4H-carborundum, Mg–P defect pair (Mg_Si–P_C), 4H, charge +2, S = 3/2, quasi-cubic C and Si sites, approx. C_3v symmetry by HSE06 -> integrated spin density summed over all C sites 2.47 electrons, integrated spin density summed over all Mg sites 0.15 electrons, integrated spin density summed over all P sites 0.21 electrons, integrated spin density summed over all Si sites 0.16 electrons